- tetragonal BaSrCu<sub>4</sub>O<sub>4</sub> (I-4m2, No. 119), nitrogen atom occupying an oxygen lattice site (N<sub>O</sub>): the study of a defect (r2SCAN, against HSE06's band edges) formation energy of the defect with the Fermi level at mid-gap, under growth conditions that favour it 3.14 eV
- monoclinic AgTeO<sub>3</sub> (P2<sub>1</sub>/m, No. 11), nitrogen atom occupying an oxygen lattice site (N<sub>O</sub>): the study of a defect (r2SCAN, against HSE06's band edges) formation energy of the defect with the Fermi level at mid-gap, under growth conditions that favour it 4.08 eV
- monoclinic Ho<sub>2</sub>Si<sub>2</sub>O<sub>7</sub> (P2<sub>1</sub>/c, No. 14), fluorine atom occupying an oxygen lattice site (F<sub>O</sub>): the study of a defect (r2SCAN, against HSE06's band edges) formation energy of the defect with the Fermi level at mid-gap, under growth conditions that favour it 1.46 eV
- rhombohedral B<sub>2</sub>SeS (R3m, No. 160), hydrogen interstitial (H<sub>i</sub>): the study of a defect (r2SCAN+rVV10, against HSE06's band edges) formation energy of the defect with the Fermi level at mid-gap, under growth conditions that favour it 2.46 eV
- double perovskite Ca<sub>2</sub>MgWO<sub>6</sub>, nickel interstitial (Ni<sub>i</sub>): the study of a defect (r2SCAN, against HSE06's band edges) formation energy of the defect with the Fermi level at mid-gap, under growth conditions that favour it 2.02 eV, Ni_i formation energy (E<sub>F</sub> at midgap, elemental Ni reference) 2.02 eV
- rhombohedral BAs (R3m, No. 160), hydrogen interstitial (H<sub>i</sub>): the study of a defect (r2SCAN, against HSE06's band edges) formation energy of the defect with the Fermi level at mid-gap, under growth conditions that favour it 3.09 eV
- monoclinic LaRh<sub>3</sub>O<sub>6</sub> (C2/m, No. 12), nitrogen atom occupying an oxygen lattice site (N<sub>O</sub>): the study of a defect (r2SCAN, against HSE06's band edges) formation energy of the defect with the Fermi level at mid-gap, under growth conditions that favour it 2.32 eV
- tetragonal Ba<sub>2</sub>AcZr<sub>3</sub>AsO<sub>8</sub> (P4mm, No. 99), hydrogen interstitial (H<sub>i</sub>): the study of a defect (r2SCAN, against HSE06's band edges) formation energy of the defect with the Fermi level at mid-gap, under growth conditions that favour it 0.56 eV
- orthorhombic Sr<sub>2</sub>Sc<sub>2</sub>O<sub>5</sub> (Ima2, No. 46), nitrogen atom occupying an oxygen lattice site (N<sub>O</sub>): the study of a defect (r2SCAN, against HSE06's band edges) formation energy of the defect with the Fermi level at mid-gap, under growth conditions that favour it 1.71 eV
- trigonal MgBe<sub>3</sub>Po<sub>2</sub>Te<sub>2</sub> (P3m1, No. 156), hydrogen interstitial (H<sub>i</sub>): the study of a defect (r2SCAN+rVV10, against HSE06's band edges) formation energy of the defect with the Fermi level at mid-gap, under growth conditions that favour it 0.62 eV
- cubic Ca<sub>6</sub>ZrO<sub>8</sub> (Fm-3m, No. 225), copper interstitial (Cu<sub>i</sub>): the study of a defect (r2SCAN, against HSE06's band edges) formation energy of the defect with the Fermi level at mid-gap, under growth conditions that favour it 1.30 eV, Cu_i formation energy (E<sub>F</sub> at midgap, elemental Cu reference) 1.30 eV
- tetragonal La<sub>6</sub>Zn<sub>2</sub>O<sub>6</sub>Te<sub>2</sub>Se<sub>3</sub> (I-4m2, No. 119), arsenic atom occupying a selenium lattice site (As<sub>Se</sub>): the study of a defect (r2SCAN, against HSE06's band edges) formation energy of the defect with the Fermi level at mid-gap, under growth conditions that favour it -0.24 eV
- orthorhombic Tl<sub>2</sub>PbTiO<sub>4</sub> (Pmn2<sub>1</sub>, No. 31), nitrogen atom occupying an oxygen lattice site (N<sub>O</sub>): the study of a defect (r2SCAN, against HSE06's band edges) formation energy of the defect with the Fermi level at mid-gap, under growth conditions that favour it 2.60 eV
- tetragonal Al<sub>2</sub>SbP (I-42d, No. 122), hydrogen interstitial (H<sub>i</sub>): the study of a defect (r2SCAN, against HSE06's band edges) formation energy of the defect with the Fermi level at mid-gap, under growth conditions that favour it 1.73 eV
- Sr2ZnGe2OSe6 (P-421m), As on Se's site: the study of a defect (r2SCAN+rVV10, against HSE06's band edges) formation energy of the defect with the Fermi level at mid-gap, under growth conditions that favour it 1.56 eV
- trigonal SrCuZnGaSe<sub>2</sub>S<sub>2</sub> (P3<sub>1</sub>, No. 144), phosphorus atom occupying a sulfur lattice site (P<sub>S</sub>): the study of a defect (r2SCAN, against HSE06's band edges) formation energy of the defect with the Fermi level at mid-gap, under growth conditions that favour it 1.00 eV